Crystal  Symmetry  Case  Functional  p-type zT_max at 900 K with κ_lat extrapolated from 300 K
kesterite Ag2ZnGeS4  I-4  -  derived from AMSET without the carriers' screening of phonons (r2SCAN's bands fitted to HSE06's, with spin-orbit coupling), and from the phonons' Boltzmann equation (r2SCAN)  1.906
Ga3AlN4  Pm  -  derived from AMSET without the carriers' screening of phonons (r2SCAN's bands fitted to HSE06's, with spin-orbit coupling), and from the phonons' Boltzmann equation (r2SCAN)  0.028
hexagonal La₂O₂S  #164  -  derived from AMSET without the carriers' screening of phonons (r2SCAN's bands fitted to HSE06's, with spin-orbit coupling), and from the phonons' Boltzmann equation (r2SCAN)  0.086
cubic antiperovskite Mg₃SbN  -  -  derived from AMSET without the carriers' screening of phonons (r2SCAN's bands fitted to HSE06's, with spin-orbit coupling), and from the phonons' Boltzmann equation (r2SCAN+rVV10)  0.303
PbGeO₃  #148  -  derived from AMSET without the carriers' screening of phonons (r2SCAN's bands fitted to HSE06's, with spin-orbit coupling), and from the phonons' Boltzmann equation (r2SCAN+rVV10)  0.1131
Cd₂MgSe₂S  #36  -  derived from AMSET without the carriers' screening of phonons (r2SCAN's bands fitted to HSE06's, with spin-orbit coupling), and from the phonons' Boltzmann equation (r2SCAN+rVV10)  0.388
TiMg₄N₄  #63  temperature: 900, bands: hse06, carriers: holes, doping: 19  derived from AMSET without the carriers' screening of phonons (r2SCAN's bands fitted to HSE06's, with spin-orbit coupling), and from the phonons' Boltzmann equation (r2SCAN)  0.129
Ca3BN3  P4/mmm  -  derived from AMSET without the carriers' screening of phonons (r2SCAN's bands fitted to HSE06's, with spin-orbit coupling), and from the phonons' Boltzmann equation (r2SCAN)  0.163
BeAl2SiN4  Pc  temperature: 900, bands: hse06, carriers: holes, doping: 19  derived from AMSET without the carriers' screening of phonons (r2SCAN's bands fitted to HSE06's, with spin-orbit coupling), and from the phonons' Boltzmann equation (r2SCAN+rVV10)  0.0221
BeZnO₂  #122  -  derived from AMSET without the carriers' screening of phonons (r2SCAN's bands fitted to HSE06's, with spin-orbit coupling), and from the phonons' Boltzmann equation (r2SCAN)  0.064
MgSiAsP  #24  -  derived from AMSET without the carriers' screening of phonons (r2SCAN's bands fitted to HSE06's, with spin-orbit coupling), and from the phonons' Boltzmann equation (r2SCAN)  0.268
HgMg₃Te₄  #121  temperature: 300  derived from AMSET without the carriers' screening of phonons (r2SCAN's bands fitted to HSE06's, with spin-orbit coupling), and from the phonons' Boltzmann equation (r2SCAN+rVV10)  1.00
AgZn2AlTe4  I-42m  -  derived from AMSET without the carriers' screening of phonons (r2SCAN's bands fitted to HSE06's, with spin-orbit coupling), and from the phonons' Boltzmann equation (r2SCAN+rVV10)  0.878
SnGa₄Se₇  #7  -  derived from AMSET without the carriers' screening of phonons (r2SCAN's bands fitted to HSE06's, with spin-orbit coupling), and from the phonons' Boltzmann equation (r2SCAN+rVV10)  0.395
Cd3BeS4  I-42m  -  derived from AMSET without the carriers' screening of phonons (r2SCAN's bands fitted to HSE06's, with spin-orbit coupling), and from the phonons' Boltzmann equation (r2SCAN+rVV10)  0.558
MgTeO₄  #13  -  derived from AMSET without the carriers' screening of phonons (r2SCAN's bands fitted to HSE06's, with spin-orbit coupling), and from the phonons' Boltzmann equation (r2SCAN+rVV10)  0.0428